[RPBE//rev-vdW-DF2] reaction HI* → H* + I* on Al-terminated θ-CuAl2(001) precovered with 10.9 F per nm², slab cell with a surface area of 1.46 nm² (remark: the surface itself rearranges; the layer rearranges into a lower form than its reference; the layer has a lower arrangement that the search missed; counts from the reactant's rearranged layer; the top may be too high, as its layer is in a higher form than the reactant's; the search may have missed a lower arrangement of the layer; may include a further rebuilding of the surface; only an estimate, as no saddle converged; the reactant is unbound in this method, so this means little): activation energy from the adsorbed reactant = 0.10 eV